CaIr2As2 (P4/nmm)
functional: r2SCAN meta-GGA
number of electrons in occupied 5d states per Ir atom: 8.0
mean energy of the filled iridium 5d states measured from the Fermi level: -3.37 eV
number of electrons in occupied 4s states per As atom: 1.6
mean energy of the filled arsenic 4s states measured from the Fermi level: -12.49 eV
number of electrons in occupied 4p states per As atom: 3.7
mean energy of the filled arsenic 4p states measured from the Fermi level: -5.00 eV

orthorhombic Sr₄Rh (Fdd2)
functional: r2SCAN meta-GGA
number of electrons in occupied 4d states per Rh atom: 9.2
mean energy of the filled rhodium 4d states measured from the Fermi level: -1.70 eV

HfGe(BO3)2 (R-3)
functional: r2SCAN meta-GGA
number of electrons in occupied 2p states per B atom: 1.0
mean energy of the filled boron 2p states measured from the valence band edge: -5.48 eV
number of electrons in occupied 2p states per O atom: 4.9
mean energy of the filled oxygen 2p states measured from the valence band edge: -3.86 eV

orthorhombic La₂Pd₅Ga₄ (Fmmm)
functional: r2SCAN meta-GGA
number of electrons in occupied 5d states per La atom: 1.9
mean energy of the filled lanthanum 5d states measured from the Fermi level: -2.71 eV
number of electrons in occupied 4f states per La atom: 0.2
mean energy of the filled lanthanum 4f states measured from the Fermi level: -2.00 eV
number of electrons in occupied 4d states per Pd atom: 9.2
mean energy of the filled palladium 4d states measured from the Fermi level: -3.58 eV

triclinic CuTaPS₅ (P-1)
functional: r2SCAN+rVV10
number of electrons in occupied 3d states per Cu atom: 9.6
mean energy of the filled copper 3d states measured from the valence band edge: -3.20 eV
number of electrons in occupied 5d states per Ta atom: 3.8
mean energy of the filled tantalum 5d states measured from the valence band edge: -3.64 eV
number of electrons in occupied 3p states per P atom: 2.8
number of electrons in occupied 3p states per S atom: 4.5

trigonal Tc₂H (P-3m1)
functional: r2SCAN meta-GGA
number of electrons in occupied 4d states per Tc atom: 6.1
mean energy of the filled technetium 4d states measured from the Fermi level: -2.85 eV
number of electrons in occupied 1s states per H atom: 1.1
mean energy of the filled hydrogen 1s states measured from the Fermi level: -7.99 eV

monoclinic C₁₀H₈Br₂N₂Zn (C2/c)
functional: r2SCAN+rVV10
number of electrons in occupied 2p states per N atom: 3.7
mean energy of the filled nitrogen 2p states measured from the valence band edge: -4.85 eV
number of electrons in occupied 1s states per H atom: 0.7
mean energy of the filled hydrogen 1s states measured from the valence band edge: -5.96 eV
number of electrons in occupied 3d states per Zn atom: 10
mean energy of the filled zinc 3d states measured from the valence band edge: -5.22 eV

monoclinic MnNi₄Al (C2/m)
functional: r2SCAN meta-GGA
number of electrons in occupied 3d states per Mn atom: 5.7
mean energy of the filled manganese 3d states measured from the Fermi level: -2.82 eV
number of electrons in occupied 3d states per Ni atom: 8.9
mean energy of the filled nickel 3d states measured from the Fermi level: -1.84 eV
number of electrons in occupied 3p states per Al atom: 2.6
mean energy of the filled aluminum 3p states measured from the Fermi level: -4.03 eV

tetragonal Mg₃Ag₂Zn (P4/mmm)
functional: r2SCAN meta-GGA
number of electrons in occupied 4d states per Ag atom: 9.9
mean energy of the filled silver 4d states measured from the Fermi level: -5.47 eV
number of electrons in occupied 3d states per Zn atom: 10
mean energy of the filled zinc 3d states measured from the Fermi level: -7.69 eV

tetragonal Rb₃MgCl₅ (I4/mcm)
functional: r2SCAN+rVV10
number of electrons in occupied 4p states per Rb atom: 6.0
mean energy of the filled rubidium 4p states measured from the valence band edge: -8.84 eV
number of electrons in occupied 3p states per Cl atom: 5.8
mean energy of the filled chlorine 3p states measured from the valence band edge: -1.45 eV

tetragonal LaMnCuP₂ (I-4m2)
functional: r2SCAN meta-GGA
number of electrons in occupied 5d states per La atom: 2.0
number of electrons in occupied 4f states per La atom: 0.2
mean energy of the filled lanthanum 4f states measured from the Fermi level: -1.86 eV
number of electrons in occupied 3d states per Mn atom: 5.7
mean energy of the filled manganese 3d states measured from the Fermi level: -2.87 eV
number of electrons in occupied 3d states per Cu atom: 9.7

orthorhombic Gd₂ReC₂ (Pnma)
functional: r2SCAN meta-GGA
number of electrons in occupied 5d states per Gd atom: 2.0
number of electrons in occupied 4f states per Gd atom: 7.0
mean energy of the filled gadolinium 4f states measured from the Fermi level: -4.85 eV
number of electrons in occupied 5d states per Re atom: 5.7
mean energy of the filled rhenium 5d states measured from the Fermi level: -3.25 eV
number of electrons in occupied 2p states per C atom: 3.2

tetragonal La₂CuZnAs₂O₂ (P-4m2)
functional: r2SCAN meta-GGA
number of electrons in occupied 2p states per O atom: 4.7
mean energy of the filled oxygen 2p states measured from the Fermi level: -3.48 eV

rhombohedral HfTi₂Fe₉ (R-3m)
functional: r2SCAN meta-GGA
number of electrons in occupied 5d states per Hf atom: 3.1
mean energy of the filled hafnium 5d states measured from the Fermi level: -2.54 eV
number of electrons in occupied 3d states per Ti atom: 2.9
mean energy of the filled titanium 3d states measured from the Fermi level: -1.93 eV
number of electrons in occupied 3d states per Fe atom: 6.8
mean energy of the filled iron 3d states measured from the Fermi level: -2.54 eV

orthorhombic Rh₂NiGe (Fmmm)
functional: r2SCAN meta-GGA
number of electrons in occupied 4d states per Rh atom: 8.4
mean energy of the filled rhodium 4d states measured from the Fermi level: -2.80 eV
number of electrons in occupied 3d states per Ni atom: 8.7
mean energy of the filled nickel 3d states measured from the Fermi level: -2.01 eV
number of electrons in occupied 4s states per Ge atom: 1.4
mean energy of the filled germanium 4s states measured from the Fermi level: -9.79 eV

tetragonal Ca₂Cu₃ZnGe₄ (P-4m2)
functional: r2SCAN meta-GGA
number of electrons in occupied 3d states per Cu atom: 9.7
mean energy of the filled copper 3d states measured from the Fermi level: -3.46 eV
number of electrons in occupied 3d states per Zn atom: 9.9
mean energy of the filled zinc 3d states measured from the Fermi level: -7.52 eV
number of electrons in occupied 4s states per Ge atom: 1.6
mean energy of the filled germanium 4s states measured from the Fermi level: -8.61 eV

trigonal HfTiSbP (P-3m1)
functional: r2SCAN meta-GGA
number of electrons in occupied 5p states per Sb atom: 3.6
mean energy of the filled antimony 5p states measured from the Fermi level: -3.12 eV
number of electrons in occupied 3p states per P atom: 3.8
mean energy of the filled phosphorus 3p states measured from the Fermi level: -4.28 eV

rhombohedral K₃PuCl₆ (R-3)
functional: r2SCAN+U
number of electrons in occupied 3p states per K atom: 6.0
mean energy of the filled potassium 3p states measured from the valence band edge: -12.88 eV
number of electrons in occupied 6d states per Pu atom: 1.8
number of electrons in occupied 5f states per Pu atom: 5.2
mean energy of the filled plutonium 5f states measured from the valence band edge: -0.60 eV
number of electrons in occupied 3p states per Cl atom: 5.6

KLiCu2Se2 (P-3m1)
functional: r2SCAN meta-GGA
number of electrons in occupied 3p states per K atom: 6.0
mean energy of the filled potassium 3p states measured from the valence band edge: -14.94 eV
number of electrons in occupied 3d states per Cu atom: 9.8
mean energy of the filled copper 3d states measured from the valence band edge: -2.46 eV
number of electrons in occupied 4p states per Se atom: 5.1
mean energy of the filled selenium 4p states measured from the valence band edge: -3.83 eV

cubic Cs₂NaPuF₆ (Fm-3m)
functional: r2SCAN+U
number of electrons in occupied 5p states per Cs atom: 5.9
mean energy of the filled cesium 5p states measured from the valence band edge: -8.74 eV
number of electrons in occupied 6d states per Pu atom: 1.0
mean energy of the filled plutonium 6d states measured from the valence band edge: -5.86 eV
number of electrons in occupied 5f states per Pu atom: 5.2
mean energy of the filled plutonium 5f states measured from the valence band edge: -0.37 eV

hexagonal La₁₀Si₈N₃ (P-62m)
functional: r2SCAN meta-GGA
number of electrons in occupied 5d states per La atom: 1.8
mean energy of the filled lanthanum 5d states measured from the Fermi level: -2.49 eV
number of electrons in occupied 4f states per La atom: 0.2
mean energy of the filled lanthanum 4f states measured from the Fermi level: -1.93 eV
number of electrons in occupied 3p states per Si atom: 2.9
mean energy of the filled silicon 3p states measured from the Fermi level: -2.42 eV

monoclinic Rb₂IrH₇ (C2/c)
functional: r2SCAN meta-GGA
number of electrons in occupied 4p states per Rb atom: 6.0
mean energy of the filled rubidium 4p states measured from the valence band edge: -9.89 eV
number of electrons in occupied 5d states per Ir atom: 7.9
mean energy of the filled iridium 5d states measured from the valence band edge: -1.72 eV
number of electrons in occupied 1s states per H atom: 1.2
mean energy of the filled hydrogen 1s states measured from the valence band edge: -2.12 eV

ErNi5Si3 (Pnma)
functional: r2SCAN meta-GGA
number of electrons in occupied 5d states per Er atom: 2.4
mean energy of the filled erbium 5d states measured from the Fermi level: -3.26 eV
number of electrons in occupied 3d states per Ni atom: 8.9
mean energy of the filled nickel 3d states measured from the Fermi level: -2.42 eV
number of electrons in occupied 3p states per Si atom: 3.1
mean energy of the filled silicon 3p states measured from the Fermi level: -4.22 eV

rhombohedral Ba₃Pt₂ (R-3c)
functional: r2SCAN meta-GGA
number of electrons in occupied 5p states per Ba atom: 6.0
mean energy of the filled barium 5p states measured from the Fermi level: -13.92 eV
number of electrons in occupied 5d states per Pt atom: 9.6
mean energy of the filled platinum 5d states measured from the Fermi level: -2.67 eV